Crystal & Symmetry & Case & Functional & Remark & Result \\
\hline
monoclinic hafnium(IV) oxide & P21/c, #14 & complex formed by a vacant O site and a vacant O site, lowest-energy configuration for each charge state & DFT (r2SCAN) & its two charges lie on unlike sites or axes; not checked against measurements & transition level above valence band (+1/0) 3.40 eV; pressure coefficient of the transition level's height above the valence band (+1/0) 6 meV/GPa; pressure coefficient of the transition level's depth below the conduction band (+1/0) -1 meV/GPa \\
a-InGaZnO4 cooled at a rate of 270 × 10¹² K/s & - & O atom (bonded to 2 Ga and 1 Zn at 1.78 to 2.09 Å), no defects, quench #1 & HSE06 on r²SCAN geometries & such values missed their lab check; a learned potential made the glass & quadrupole coupling C_Q of ¹⁷O 5.04 MHz \\